Compound; Case; Theory; Remark; Result
α-cristobalite SiO2(101) with 4.9 single silanols per nm²; band of the bend of MoH bonded to three Cl and O (one mode per cell) at the reacting site after the step O-MoCl4* + SiH4 → O-MoHCl3* + SiH3Cl (earlier: MoCl5 binds at O-H and loses Cl as HCl), 1.6 nm² cell; PBEsol; "not checked against measurements; the product may have lower forms"; infrared intensity I⊥ (per cell, field perpendicular to the surface plane) 0.0 km/mol
NH₂/NH-terminated β-Si₃N₄(0001) (6.0 NH₂ nm⁻², 6.0 NH nm⁻²); "band of the wag of NH2 bonded to Hf and Si (the 2nd highest in wavenumber of 3 such; one mode per cell) at the reacting site after the step N-H* + HfCl4 → N-HfCl3* + HCl, supercell cross-section 1.5 nm²"; rev-vdW-DF2; "not checked against measurements; the product may have lower forms"; infrared intensity I⊥ (per cell, field perpendicular to the surface plane) 26 km/mol
2×2 adatom structure of clean Si(111); band of the Si-B stretch of BH2 bonded to Si (one mode per cell) at the reacting site after the step BH3(g) → BH2* + H* (at an adatom and the nearest rest atom (bare Si and bare Si)), supercell cross-section 1.5 nm²; rev-vdW-DF2; "not checked against measurements; the product may have lower forms"; infrared intensity I⊥ (per cell, field perpendicular to the surface plane) 1.4 km/mol
a-HfO₂ surface at a coverage of 6.7 OH/nm²; "band of the skeletal bend at Hf bonded to six O (mixed with the skeletal bend at Hf bonded to Cl and six O; antisymmetric Hf-O stretch of OH bonded to two Hf; one mode per cell) at the reacting site after the step O-H* + O-HfCl3* → (O)2HfCl2* + HCl (earlier: HfCl4 binds at O-H and loses Cl as HCl), supercell cross-section 1.2 nm²"; rev-vdW-DF2; "not checked against measurements; one small patch, and a learned potential made the glass; the product may have lower forms; less sure, as it couples to atoms that were held"; infrared intensity I⊥ (per cell, field perpendicular to the surface plane) 1.9 km/mol
(2×2)-O/Ru(0001), 0.25 ML in hcp hollow sites; "band of the symmetric C-H stretch of CH2 bonded to C and Zn (mixed with the C-H stretch of CH3 bonded to C; one mode per cell) at the reacting site after the step ZnEt2 → ZnEt* + Et*, supercell cross-section 1.0 nm²"; PBEsol; "not checked against measurements; the product may have lower forms"; infrared intensity I⊥ (per cell, field perpendicular to the surface plane) 2.2 km/mol
a-InGaZnO₄ surface at a coverage of 6.9 OH/nm²; "band of the O-H stretch of OH bonded to Ga (one mode per cell) at the reacting site before the step O-H* + O-Si(SiCl3)Cl2* → (O)2Si(SiCl3)Cl* + HCl (earlier: Si2Cl6 binds at O-H and loses Cl as HCl; SiCl3 = trichlorosilyl), supercell cross-section 1.2 nm²"; PBEsol; "not checked against measurements; one small patch, and a learned potential made the glass; rough, from few k-points"; IR band intensity per simulation cell (sum over both field directions parallel to the surface) 26 km/mol
bare molybdenum (110) substrate; "band of the rock of CH3 bonded to C (mixed with the C-C stretch of CH3 bonded to C; the highest in wavenumber of 8 such; 2 modes per cell) at the reacting site after the step SiH3(NiPr2) → SiH3* + NiPr2*, supercell cross-section 1.1 nm²"; PBEsol; "not checked against measurements; the product may have lower forms"; infrared intensity I⊥ (per cell, field perpendicular to the surface plane) 7.4 km/mol